We ran SevenNet-l3i5 (machine-learned potential) on Ag$_2$HfSeO$_6$ (R3, #146) and found that its elastic tensor component C$_{11}$ is 158.8 GPa, its elastic tensor component C$_{12}$ is 93.06 GPa, its elastic tensor component C$_{13}$ is 42.33 GPa, its elastic tensor component C$_{33}$ is 88.03 GPa and its elastic tensor component C$_{44}$ is -8.81 GPa.
When PbOsF$_6$ (R-3m, #166) is calculated with SevenNet-0 (machine-learned potential), the elastic tensor component C$_{11}$ is 73.46 GPa, the elastic tensor component C$_{12}$ is 78.59 GPa, the elastic tensor component C$_{13}$ is 38.82 GPa, the elastic tensor component C$_{33}$ is 84.63 GPa and the elastic tensor component C$_{44}$ is -2.87 GPa.
When K$_2$Cu (P6/mmm, #191) is calculated with MACE-MPA-0 (machine-learned potential), the elastic tensor component C$_{11}$ is 5.79 GPa, the elastic tensor component C$_{12}$ is 11.37 GPa, the elastic tensor component C$_{13}$ is -0.89 GPa, the elastic tensor component C$_{33}$ is 15.01 GPa and the elastic tensor component C$_{44}$ is 1.16 GPa.
We ran PET-MAD-S 1.6 (machine-learned potential) on PbMgZn$_2$Te$_4$ (P3m1, #156) and found that its elastic tensor component C$_{11}$ is 55.36 GPa, its elastic tensor component C$_{12}$ is 24.21 GPa, its elastic tensor component C$_{13}$ is 24.23 GPa, its elastic tensor component C$_{33}$ is 66.36 GPa and its elastic tensor component C$_{44}$ is -38.58 GPa.
We ran GFN1-xTB (tight binding) on In$_3$Ga$_2$BP$_6$ (P3m1, #156) and found that its elastic tensor component C$_{11}$ is 79.92 GPa, its elastic tensor component C$_{12}$ is 81.61 GPa, its elastic tensor component C$_{13}$ is 51.42 GPa, its elastic tensor component C$_{33}$ is 145.8 GPa and its elastic tensor component C$_{44}$ is 25.97 GPa.
We ran PET-MAD-S 1.6 (machine-learned potential) on Zr$_4$Nb$_5$ (P-3m1, #164) (remark: doubtful: it relaxed to a cell whose proportions differ from the given one's by over 8%) and found that its elastic tensor component C$_{11}$ is 100.1 GPa, its elastic tensor component C$_{12}$ is 85.84 GPa, its elastic tensor component C$_{13}$ is 82.50 GPa, its elastic tensor component C$_{33}$ is 125.0 GPa and its elastic tensor component C$_{44}$ is -20.07 GPa.
When LaSn$_2$NbO$_6$ (R-3, #148) is calculated with SevenNet-0 (machine-learned potential), the elastic tensor component C$_{11}$ is 93.68 GPa, the elastic tensor component C$_{12}$ is 98.91 GPa, the elastic tensor component C$_{13}$ is 34.88 GPa, the elastic tensor component C$_{33}$ is 89.66 GPa and the elastic tensor component C$_{44}$ is 38.29 GPa.
We ran SevenNet-0 (machine-learned potential) on PbMoF$_6$ (R-3m, #166) and found that its elastic tensor component C$_{11}$ is 42.80 GPa, its elastic tensor component C$_{12}$ is 97.32 GPa, its elastic tensor component C$_{13}$ is 38.53 GPa, its elastic tensor component C$_{33}$ is 89.58 GPa and its elastic tensor component C$_{44}$ is -11.18 GPa.
When Sn$_3$HgSTe$_3$ (R3m, #160) is calculated with MACE-MPA-0 (machine-learned potential), the elastic tensor component C$_{11}$ is 58.11 GPa, the elastic tensor component C$_{12}$ is 39.52 GPa, the elastic tensor component C$_{13}$ is 33.25 GPa, the elastic tensor component C$_{33}$ is 55.35 GPa and the elastic tensor component C$_{44}$ is -12.35 GPa.
We ran PET-OMat-S (machine-learned potential) on InGa2 (I4/mmm) and found that its elastic tensor component C$_{11}$ is 39.99 GPa, its elastic tensor component C$_{12}$ is 41.35 GPa, its elastic tensor component C$_{13}$ is 28.95 GPa, its elastic tensor component C$_{33}$ is 44.34 GPa and its elastic tensor component C$_{44}$ is -5.19 GPa.
We ran r2SCAN on CsCl-type neptunium monoselenide (remark: doubtful) and found that its elastic tensor component C$_{11}$ is 106.0 GPa, its elastic tensor component C$_{12}$ is 98.58 GPa and its elastic tensor component C$_{44}$ is -10.14 GPa.
We ran SevenNet-l3i5 (machine-learned potential) on Na$_4$Co$_3$IrTe$_8$ (R-3m, #166) and found that its elastic tensor component C$_{11}$ is 49.88 GPa, its elastic tensor component C$_{12}$ is 29.28 GPa, its elastic tensor component C$_{13}$ is 30.41 GPa, its elastic tensor component C$_{33}$ is 78.37 GPa and its elastic tensor component C$_{44}$ is -13.44 GPa.